r2SCAN meta-GGA run on Al5PtNiSr in Imm2 finished: reflectivity at 450 nm = 54 %, reflectivity at 550 nm = 51 %, reflectivity at 633 nm = 54 %, reflectivity at 650 nm = 55 %
r2SCAN meta-GGA run on Fe3Pd8 in C2/m finished: second-order elastic constant C11 = 259 GPa, second-order elastic constant C12 = 171 GPa, second-order elastic constant C13 = 121 GPa, second-order elastic constant C22 = 224 GPa, second-order elastic constant C23 = 163 GPa, second-order elastic constant C33 = 261 GPa
r²SCAN+rVV10 run on GaAgTeS in I212121 finished: conduction-band effective mass along c = 0.14 m_0, electron effective mass along a = 0.14 m_0, conduction-band effective mass along b = 0.16 m_0
HSE06 hybrid DFT run on CuCs4P2Cl12 in C2/m finished: calculated min. direct gap = 2.24 eV
r2SCAN meta-GGA run on AuPd14Mn in P4/mmm finished: average Bader charge of Mn = 0.98 e, average Bader charge of Pd = -0.06 e, average Bader charge of Au = -0.16 e
r2SCAN meta-GGA run on Co3FeY2Si4 in P-4m2 finished: density of states at the Fermi level = 0.44 per eV per atom
r²SCAN+rVV10 run on ordered Cs1.5Rb0.5TlBr3 in C2/m finished: zz component of the Rb electric-field-gradient tensor in its principal axis system = 1.78 ×10²¹ V/m², η of the EFG at Rb = 0.02, magnitude of the Rb quadrupole coupling constant = 5.75 MHz, highest ν_NQR(Rb) = 2.88 MHz, zz component of the Tl electric-field-gradient tensor in its principal axis system = 1.97 ×10²¹ V/m², η of the EFG at Tl = 0.03
r2SCAN meta-GGA run on PtRh2B2 in Cc finished: calculated SOC-corrected band gap = 0.00 eV
r2SCAN meta-GGA run on Nb4Al2C in Fd-3m finished: zz component of the Al electric-field-gradient tensor in its principal axis system = 1.02 ×10²¹ V/m², η of the EFG at Al = 0.00, magnitude of the Al quadrupole coupling constant = 3.62 MHz, highest ν_NQR(Al) = 1.09 MHz, zz component of the C electric-field-gradient tensor in its principal axis system = -0.47 ×10²¹ V/m², η of the EFG at C = 0.00
r2SCAN meta-GGA run on AuV7 in Pm-3 finished: unscreened plasma frequency = 3.97 eV, root-mean-square Fermi velocity = 2.64 ×10⁵ m/s, product of electrical resistivity ρ and carrier mean free path λ = 8.86 ×10⁻¹⁶ Ω m²
r²SCAN+rVV10 shifted to the HSE06 gap run on GaLi3Cs2Se4 in Ibam finished: long-wavelength refractive index = 2.11, clamped-ion dielectric permittivity ε(∞) = 4.46, n(589 nm) = 2.20, birefringence in the long-wavelength limit = 0.022, birefringence at 589 nm = 0.024, V_d = 17
r2SCAN meta-GGA run on ordered Au3In0.75Ga0.25 in P4/mmm finished: number of 4s electrons per gallium atom in filled states = 1.5, Ga 4s-band center vs. E_F (occupied states) = -6.47 eV, number of 4p electrons per gallium atom in filled states = 2.4, Ga 4p-band center vs. E_F (occupied states) = -4.27 eV